Simulation summary

r²SCAN on r²SCAN+rVV10 geometries gives a surface Pd atom (bonded to 9 Pd, and to W of the adsorbate; 0.1 Å below the adsorbate-free surface's top heavy atom) beside reacted W(CO)6 (split into C5O5W (on Pd) and CO (on Pd)) on clean Pd(111) surface (adsorbate coverage of 0.95 per nm²) (remark: other products may be lower) a ground-state q_Bader(Pd) of -0.12 e and a final-state partial charge on Pd from Bader analysis, including the charge of the core hole of 0.07 e.